{"formula": "half-Heusler YPtSb", "case": "(311) facet, terminated by Pt over Sb, from the bulk band edges", "xc": "DFT-HSE06", "electron affinity (EA) [eV]": 3.7}
{"formula": "Sb1 Tb1", "sg": "Fm-3m, #225", "case": "(110) facet, terminated by Sb1 Tb1 over Sb1 Tb1", "xc": "r²SCAN+rVV10", "surface formation energy [J/m2]": 1.3}
{"formula": "trirutile Ta2VO6", "xc": "r²SCAN+U", "enthalpy of formation [eV per atom]": -3.0}
{"formula": "B15 Ba1 K7 O30 Y2", "sg": "R32, #155", "case": "Be_B, on the 9d position, fractional coordinates 0.75, 0, 0", "xc": "r²SCAN with HSE06 band edges", "remark": "further charges may be stable", "emission FWHM at 300 K for electron capture in charge state 0 [eV]": 1.01}